Simulation summary

Compound, System, Method, Remark, Result
amorphous SiO₂ with 4.1×10¹⁴ OH/cm², "reaction [C5H9O2]* + HfCp(NMe2)3 → NMe2* + [C5H9O2]Hf(C5H5)(NMe2)2 (HfCp(NMe2)3 = (cyclopentadienyl)tris(dimethylamido)hafnium) at a full inhibitor layer of pivalic acid (bound by tBuCOOH + OH* → C5H9O2* + H2O; 2.8 per nm²), A = 1.45 nm², P = 10 Pa", transition-state theory on ωB97M-V//r²SCAN+rVV10, not checked against measurements; a spectator ligand has slipped on or left its metal; one patch of a glass that a learned potential made; the slab has a lower form; with estimated vibrations, "log10 of the net rate per site in s⁻¹, ignoring competing reactions (150 °C) -23.4; log10 of the net rate per site in s⁻¹, ignoring competing reactions (250 °C) -20.1; log10 of the net rate per site in s⁻¹, ignoring competing reactions (350 °C) -17.8"
bare Ru(0001), "reaction Hf(OtBu)4 → Hf(OtBu)3* + OtBu* (Hf(OtBu)4 = tetrakis(tert-butoxo)hafnium) at a full inhibitor layer of bis(dimethylamino)dimethylsilane (bound by SiMe2(NMe2)2 → SiC6H17N2* + ½ H2; 1.9 per nm²), 1.57 nm² cell, gas at 10 Pa", transition-state theory on optB88-vdW//r²SCAN+rVV10, "not checked against measurements; from a constrained structure, not a true saddle; the final products' energy is unknown; the inhibitors move aside, over an unknown barrier; with estimated vibrations", "log10 of the net rate per site in s⁻¹, ignoring competing reactions (150 °C) -41.6; log10 of the net rate per site in s⁻¹, ignoring competing reactions (250 °C) -34.7; log10 of the net rate per site in s⁻¹, ignoring competing reactions (350 °C) -30.0"
clean W(110) surface, "reaction MoCl5 → MoCl4* + Cl* at a full inhibitor layer of diethyl sulfide (bound by Et2S → C2H5S* + C2H5*; 2.7 per nm²), A = 1.48 nm², P = 10 Pa", transition-state theory on rev-vdW-DF2//r²SCAN+rVV10, "not checked against measurements; from a constrained structure, not a true saddle; the inhibitors move aside, over an unknown barrier; the product can fall back, so it assumes a further step that takes 1 s; with estimated vibrations", "log10 of the net rate per site in s⁻¹, ignoring competing reactions (250 °C) -5.9; log10 of the net rate per site in s⁻¹, ignoring competing reactions (400 °C) -4.4; log10 of the net rate per site in s⁻¹, ignoring competing reactions (550 °C) -3.4"
bare TiN(100), "reaction MoF6 → MoF6* (between the inhibitors) at a full inhibitor layer of ethanol (bound by EtOH → C2H5O* + ½ H2; 6.7 per nm²), 1.78 nm² cell, gas at 10 Pa", transition-state theory on r²SCAN+rVV10, "not checked against measurements; each molecule is taken to wait as the bound ion; from a constrained structure, not a true saddle; its electronic state is in doubt; the adsorbed precursor is ionized, so this holds only at about one per cell; the product can fall back, so it assumes a further step that takes 1 s; the top may be a constrained point on the way into the layer; with estimated vibrations", "log10 of the net rate per site in s⁻¹, ignoring competing reactions (250 °C) 3.1; log10 of the net rate per site in s⁻¹, ignoring competing reactions (400 °C) 3.9; log10 of the net rate per site in s⁻¹, ignoring competing reactions (550 °C) 1.4"
a-Si₃N₄ with an areal density of 4.3 per nm² for NH₂ and 4.3 per nm² for NH, "reaction Ru(tmm)(CO)3 → RuC7H6O3(NH2)* (in which the surface's Si-N bond parts, with what it took from the surface in brackets; Ru(tmm)(CO)3 = tricarbonyl(trimethylenemethane)ruthenium), A = 1.16 nm², P = 10 Pa", transition-state theory on optB88-vdW//r²SCAN+rVV10, "r2SCAN+rVV10 missed its lab check on sticking probabilities; its edge-sharing tetrahedra may be unusually reactive; one patch of a glass that a learned potential made; the product can fall back, so it assumes a further step that takes 1 s; the slab has a lower form; with estimated vibrations", "log10 of the net rate per site in s⁻¹, ignoring competing reactions (150 °C) -13.2; log10 of the net rate per site in s⁻¹, ignoring competing reactions (250 °C) -11.2; log10 of the net rate per site in s⁻¹, ignoring competing reactions (350 °C) -10.8; log10 of the net rate per site in s⁻¹, ignoring competing reactions (450 °C) -11.4"
amorphous HfO2 with 6.7 OH per nm², "reaction [C2H5O]* + Hf(NMe2)4 → NMe2* + [C2H5O]Hf(NMe2)3 (Hf(NMe2)4 = tetrakis(dimethylamido)hafnium) at a full inhibitor layer of ethanol (bound by EtOH + OH* → C2H5O* + H2O; 5.9 per nm²), less one molecule per cell,, 1.19 nm² cell, gas at 10 Pa", transition-state theory on ωB97M-V//r²SCAN+rVV10, not checked against measurements; a higher saddle may lie on the way; an unconfirmed saddle; one patch of a glass that a learned potential made; with estimated vibrations, "log10 of the net rate per site in s⁻¹, ignoring competing reactions (150 °C) -19.7; log10 of the net rate per site in s⁻¹, ignoring competing reactions (250 °C) -17.4; log10 of the net rate per site in s⁻¹, ignoring competing reactions (350 °C) -15.9"